Simulation summary

ωB97M-V//ωB97X-D3(BJ) run on O⁻ + ReO2F⁺ ion-pair channel of gas-phase ReO3F under electron impact (remark: not checked against measurements) finished: minimum energy thermochemically required for the reaction at 0 K = 14.48 eV
PBE0-D3(BJ)//ωB97X-D3(BJ) run on gas-phase dissociative electron attachment e⁻ + ZnCl(NEt2) → Zn(NEt2) + Cl⁻ (remark: not checked against measurements) finished: minimum energy thermochemically required for the reaction at 0 K = 1.09 eV